Computed values

AgCdCuGeSe4 [I-4, tetragonal]
functional: r²SCAN+rVV10
shear modulus: 18.1 GPa
Young's modulus: 49.5 GPa
Poisson ratio: 0.37
density: 5.75 g/cm³
hydrostatic bulk modulus: 61.6 GPa
universal anisotropy index: 0.94